First-principles data

formula, space group, system, method, remark, result
(101)-oriented Rh2CrSn surface, I4/mmm, terminated by a half-occupied layer of Cr over Rh, r2SCAN meta-GGA, -, moment within spheres of topmost atoms (Cr) 3.68 μB
alpha-Al2O3, R-3c, Ca on Al's site next to F on O's site, HSE06 hybrid DFT, -, binding energy (positive if they attract) (Fermi level at the valence band's top) -0.01 eV; binding energy (positive if they attract) (Fermi level at mid-gap) 0.90 eV; binding energy (positive if they attract) (Fermi level at the conduction band's bottom) 0.64 eV; binding energy (positive if they attract) (between neutral defects) 7.96 eV
(100)-oriented LiEuSb surface, Pnma, terminated by a half-occupied layer of Eu over Li, r²SCAN+rVV10, -, moment within spheres of topmost atoms (Eu) 6.96 μB
(011)-oriented KClO3 surface, Pnma, terminated by O over K, r2SCAN meta-GGA, -, outer atoms move out from slab middle (O) -0.04 Å
(001)-oriented LuGa2 surface, Imma, terminated by 2 Ga over Lu, r2SCAN meta-GGA, -, work function 4.38 eV
(10-11)-oriented Ca3SeS2 surface, P-3m1, "terminated by a half-occupied layer of Se over Ca, from the bulk band edges", HSE06 hybrid DFT, -, ionization potential 5.68 eV
Ge3SeS2, P21/m, "S vacancy, site 2e at 0.73 0.25 0.95", r²SCAN+rVV10 with HSE06 band edges, further charges may be stable, transition level above valence band (+2/0) 0.30 eV; transition level below conduction band (+2/0) 0.60 eV; transition level above valence band (0/-1) 0.49 eV; transition level below conduction band (0/-1) 0.41 eV; transition level above valence band (-1/-2) 0.56 eV; transition level below conduction band (-1/-2) 0.34 eV
Fe3Ni2, Immm, "(015) surface, ending in Fe3Ni2 over Fe3Ni2", r2SCAN meta-GGA, -, moment within spheres of topmost atoms (Fe) 3.14 μB; moment within spheres of topmost atoms (Ni) 0.86 μB